Computed values

Q: What does RPBE give for Ta3AlSi2C5 in Cm (remark: doubtful: the cell and its end members may not have kept one structure)?
A: The energy of mixing from Ta3Si3C5 and Ta3Al3C5 in the Cm structure is 66.58 meV/atom.